Compound, System, Method, Remark, Result
"In-Ga-Zn oxide (amorphous, 1:4:1 metal atomic ratio)", "Ga atom (bonded to 5 O; 3.91 Å from the defect) at an O vacancy holding two H (charge +2; as one H on metal and a hydroxyl; the missing O was bonded to 1 In, 1 Ga and 2 Zn; nearest metals Zn at 1.9 Å, Zn at 2.0 Å, Ga at 2.2 Å, In at 2.4 Å and Ga at 3.5 Å)", LAK on r2SCAN geometries, such values missed their lab check; a learned potential made the glass; the structure isn't a minimum in HSE06, ⁷¹Ga quadrupolar coupling constant C_Q 22.4 MHz
amorphous Ga-Zn-O with Ga:Zn = 2:1, "Ga atom (bonded to 4 O; 2.51 Å from the defect) at an O vacancy holding two H (charge +2; as one H on metal and a hydroxyl; the missing O was bonded to 2 Ga and 1 Zn; nearest metals Ga at 1.7 Å, Zn at 2.0 Å, Ga at 2.5 Å, Zn at 2.9 Å and Ga at 3.1 Å)", r2SCAN, such values missed their lab check; a learned potential made the glass; includes a lasting rearrangement of the glass, ⁷¹Ga quadrupolar coupling constant C_Q 24.0 MHz; quadrupolar asymmetry parameter η_Q 0.74
amorphous Ga-Zn-O with Ga:Zn = 5:1, "Ga atom (bonded to 4 O; 3.15 Å from the defect) at an O vacancy holding one H (charge +1; as H on metal; the missing O was bonded to 3 Ga; nearest metals Ga at 1.6 Å, Ga at 1.9 Å, Ga at 2.3 Å, Ga at 3.2 Å and Ga at 3.6 Å)", r2SCAN, such values missed their lab check; a learned potential made the glass; includes a lasting rearrangement of the glass, ⁷¹Ga quadrupolar coupling constant C_Q -14.4 MHz; quadrupolar asymmetry parameter η_Q 0.73
amorphous In-Ga-Zn oxide (In:Ga:Zn = 2:3:1), "Ga atom (bonded to 4 O; 3.99 Å from the defect) at interstitial H (charge -1; as a hydroxyl; nearest metals Ga at 2.4 Å, Ga at 2.8 Å, Zn at 2.8 Å, In at 2.9 Å and In at 3.1 Å)", HSE06 on r2SCAN geometries, "such values missed their lab check; a learned potential made the glass; it may ionize in a larger cell; metals trap two of the electrons, and in HSE06 such forms are almost never as stable as charge +1; includes a lasting rearrangement of the glass", ⁷¹Ga quadrupolar coupling constant C_Q -11.1 MHz